Computed values

Task: estimate the N12 result for SnHg3STe3 (Pmm2).
Answer: average volume per atom 27.5 Å^3/atom

Task: estimate the PBE0 result for rhombohedral Sr₃VPO₈ (R3m, No. 160) (at 2.5 GPa).
Answer: computed band gap E_g 6.47 eV

Q: What does r²SCAN give for CuRh3Al4 (Pmmm)?
A: The average volume per atom is 13.2 Å^3/atom.

Task: estimate the SCAN result for cubic HfVF₆ (Fm3̄m, No. 225) (remark: doubtful: it includes the strain energy of another functional's geometry).
Answer: formation energy per atom -3.74 eV per atom

Task: estimate the PBEsol result for CaMg3 (P63/mmc).
Answer: formation energy per atom -0.06 eV per atom

Q: What does r²SCAN give for monoclinic Cd₃ZnSe₃Te (Cm, No. 8) (at 3 GPa)?
A: The softest optical mode frequency at q = 0 (negative if unstable) is 22.03 1/cm.

Q: What does WC give for rhombohedral NaGeP (R3m, No. 160) (remark: doubtful: it includes the strain energy of another functional's geometry)?
A: The formation energy per atom is -0.30 eV per atom.

Q: What does PET-OMat-S (machine-learned potential) give for monoclinic Zn₆S₃Te₂Se (C2, No. 5)?
A: The K_0 is 55 GPa.